{"formula": "monoclinic Al4BAs5", "sg": "Cm, No. 8", "case": "neutral vacant As site (Va_As) (site 2 of 5), supercell of 30 atoms", "xc": "r2SCAN", "total magnetic moment per cell [μB]": 1.001, "maximum atom-resolved spin moment [μB]": 0.265}
{"formula": "rhombohedral InAlO3", "sg": "R32, No. 155", "case": "neutral vacant In site (Va_In), supercell of 40 atoms", "xc": "mBJ", "total magnetic moment per cell [μB]": 3, "maximum atom-resolved spin moment [μB]": 0.684}
{"formula": "Bi3SbSe3Te3", "case": "Sn incorporated on the Bi sublattice (Sn_Bi) (site 1 of 3) in a sheet, substituted fraction x = 1/6", "xc": "PBE+D3", "remark": "doubtful: the moment doesn't fit the electron count, so bands are partly filled on this k-mesh", "total magnetic moment per cell [μB]": 0.765, "maximum atom-resolved spin moment [μB]": 0.135}
{"formula": "monoclinic In2Ga3PAs4", "sg": "Cm, No. 8", "case": "Fe incorporated on the Ga sublattice (Fe_Ga) (site 2 of 3), substituted fraction x = 1/9", "xc": "r²SCAN+rVV10", "total magnetic moment per cell [μB]": 4.98, "maximum atom-resolved spin moment [μB]": 3.581}
{"formula": "tetragonal Ba2ZrRuO6", "sg": "P4/mmm, No. 123", "case": "Cs incorporated on the Ba sublattice (Cs_Ba), substituted fraction x = 1/8", "xc": "PBEsol", "remark": "doubtful", "total magnetic moment per cell [μB]": 3.412}
{"formula": "cubic cobalt aluminate", "sg": "Fd-3m, No. 227", "case": "Zn incorporated on the Co sublattice (Zn_Co), substituted fraction x = 1/4", "xc": "PBEsol", "total magnetic moment per cell [μB]": 3, "maximum atom-resolved spin moment [μB]": 2.436}
{"formula": "trigonal InGa2N3", "sg": "P3m1, No. 156", "case": "Mg incorporated on the Ga sublattice (Mg_Ga) (site 2 of 4), 8.33% Mg doping", "xc": "PBEsol", "remark": "doubtful: the moment doesn't fit the electron count, so bands are partly filled on this k-mesh", "total magnetic moment per cell [μB]": 0.596, "maximum atom-resolved spin moment [μB]": 0.036}
{"formula": "NiBr2", "sg": "R-3m", "case": "In substituting for Ni, 8.33% In", "xc": "vdW-DF", "total magnetic moment per cell [μB]": 21, "maximum atom-resolved spin moment [μB]": 1.363}
{"formula": "monoclinic InGaAlN3", "sg": "Cm, No. 8", "case": "Pb incorporated on the In sublattice (Pb_In) (site 2 of 2), substituted fraction x = 1/6", "xc": "PBE", "total magnetic moment per cell [μB]": 0.924, "maximum atom-resolved spin moment [μB]": 0.162}
{"formula": "trigonal Ga2AlP3", "sg": "P3m1, No. 156", "case": "Si incorporated on the Ga sublattice (Si_Ga) (site 2 of 2), 12.5% Si doping", "xc": "PBE", "remark": "doubtful", "total magnetic moment per cell [μB]": 0.000, "maximum atom-resolved spin moment [μB]": 0.000}
{"formula": "monoclinic Li3Al2GaO6", "sg": "C2/m, No. 12", "case": "neutral vacant Li site (Va_Li) (site 1 of 2), supercell of 48 atoms", "xc": "optB86b-vdW", "remark": "doubtful: the moment doesn't fit the electron count, so bands are partly filled on this k-mesh", "total magnetic moment per cell [μB]": 0.701, "maximum atom-resolved spin moment [μB]": 0.075}
{"formula": "β-tin nitride", "sg": "P6_3/m, No. 176", "case": "neutral vacant N site (Va_N) (site 2 of 2), supercell of 28 atoms", "xc": "r²SCAN+rVV10", "remark": "doubtful", "total magnetic moment per cell [μB]": 0.490, "maximum atom-resolved spin moment [μB]": 0.105}